First-principles data

the gas-phase reaction Si(CH3)3(N(CH3)2) + Si(O)(OSiH3)3 → Si(CH2)(CH3)2(N(CH3)2) + Si(OH)(OSiH3)3 (second reactant: a molecular model of a non-bridging oxygen, which is an Si-O radical; surface modeled: silica) was studied in ωB97X-D3(BJ), where its reaction entropy at 298 K and 1 bar equals -1.9 J/(mol K) and its zero-point contribution to the reaction enthalpy equals -4.5 kJ/mol. Within ωB97X-D3(BJ), the gas-phase reaction RuO4 + Si(OH)(OSiH3)3 → RuO3(OSi(OSiH3)3)(OH) (second reactant: a molecular model of a lone silanol; surface modeled: silica) (remark: a species has a lower, rearranged form) is found to have a reaction entropy at 298 K and 1 bar of -187.0 J/(mol K) and a zero-point contribution to the reaction enthalpy of 8.1 kJ/mol. the vapor-phase ligand metathesis of BBr3 with BH3 giving BHBr2 and BH2Br was studied in ωB97X-D3(BJ), where its reaction entropy at 298 K and 1 bar equals 24.6 J/(mol K) and its zero-point contribution to the reaction enthalpy equals 6.1 kJ/mol. the gas-phase reaction Si(CH3)3(OCH3) + Si(OH)2(OSiH3)2 → Si(CH3)3(OSi(OH)(OSiH3)2) + CH3OH (second reactant: a molecular model of a geminal silanol; surface modeled: silica) was studied in ωB97X-D3(BJ), where its reaction entropy at 298 K and 1 bar equals -17.5 J/(mol K) and its zero-point contribution to the reaction enthalpy equals 0.6 kJ/mol. Within ωB97X-D3(BJ), the gas-phase silylation Rh(acac)(cod) + SiH4 → Rh(SiH3)(cod) + Hacac (Hacac: acetylacetone (enol), acac: acetylacetonate, cod: 1,5-cyclooctadiene) is found to have a reaction entropy at 298 K and 1 bar of 65.2 J/(mol K) and a zero-point contribution to the reaction enthalpy of 4.5 kJ/mol. the gas-phase ligand exchange Ru(EtCp)2 + AlCl3 → Ru(EtCp)Cl + Al(EtCp)Cl2 was studied in ωB97X-D3(BJ), where its reaction entropy at 298 K and 1 bar equals 47.7 J/(mol K) and its zero-point contribution to the reaction enthalpy equals -1.9 kJ/mol. the gas-phase conversion of TaI5 to Ta(SiH3)I4 via silylation by SiH4 with release of HI was studied in ωB97X-D3(BJ), where its reaction entropy at 298 K and 1 bar equals 20.7 J/(mol K) and its zero-point contribution to the reaction enthalpy equals -3.1 kJ/mol. Within ωB97X-D3(BJ), the gas-phase abstraction MoH2Cp2 + Cl → MoHCp2 + HCl is found to have a reaction entropy at 298 K and 1 bar of 32.1 J/(mol K) and a zero-point contribution to the reaction enthalpy of -7.7 kJ/mol.